Computed values

## Mg2CdZn3O6 (magnesium cadmium zinc oxide) (P3m1, no. 156), biaxially strained by +1.2% in the (11-20) plane
PBEsol results
out-of-plane strain normal to (11-20): -0.947 %